{"compound": "La₃Sb₂Se₃", "space_group": "P4/nmm", "method": "PBEsol", "net moment [μB/atom]": 0.00}